{"compound": "GeV2O4(OH)2", "space_group": "Pnma", "method": "r2SCAN meta-GGA", "modulus of rigidity (G) [GPa]": 61, "modulus of elasticity in tension [GPa]": 158}
{"compound": "AlCo₁₄", "space_group": "#136", "method": "r2SCAN meta-GGA", "modulus of rigidity (G) [GPa]": 62, "modulus of elasticity in tension [GPa]": 169}
{"compound": "Pa₂GeO₆", "space_group": "#11", "method": "r²SCAN+rVV10", "modulus of rigidity (G) [GPa]": 53, "modulus of elasticity in tension [GPa]": 141}
{"compound": "Nb₂Ta₂Ge₂C₃", "space_group": "#164", "method": "r2SCAN meta-GGA", "modulus of rigidity (G) [GPa]": 132, "modulus of elasticity in tension [GPa]": 329}
{"compound": "HfScAsP", "space_group": "#160", "method": "r²SCAN+rVV10", "modulus of rigidity (G) [GPa]": 78, "modulus of elasticity in tension [GPa]": 192}
{"compound": "NiCu₂O₄", "space_group": "#15", "method": "r²SCAN+U", "modulus of rigidity (G) [GPa]": 65, "modulus of elasticity in tension [GPa]": 170}
{"compound": "ordered MnCoNiGe₀.₂₅Si₀.₇₅", "space_group": "#215", "method": "r2SCAN meta-GGA", "modulus of rigidity (G) [GPa]": 95, "modulus of elasticity in tension [GPa]": 244}
{"compound": "Ni4Pd2In2N", "space_group": "P4/mmm", "method": "r2SCAN meta-GGA", "modulus of rigidity (G) [GPa]": 58, "modulus of elasticity in tension [GPa]": 157}
{"compound": "Ni2O3", "space_group": "C2/m", "method": "r²SCAN+U", "modulus of rigidity (G) [GPa]": 74, "modulus of elasticity in tension [GPa]": 185}
{"compound": "Ca4NiCo3Si8O24", "space_group": "P1", "method": "r²SCAN+U", "modulus of rigidity (G) [GPa]": 65, "modulus of elasticity in tension [GPa]": 166}
{"compound": "AlCu₉", "space_group": "#51", "method": "r2SCAN meta-GGA", "modulus of rigidity (G) [GPa]": 54, "modulus of elasticity in tension [GPa]": 146}
{"compound": "Ca3SnGe2(BO3)6", "space_group": "P-1", "method": "r2SCAN meta-GGA", "modulus of rigidity (G) [GPa]": 70, "modulus of elasticity in tension [GPa]": 179}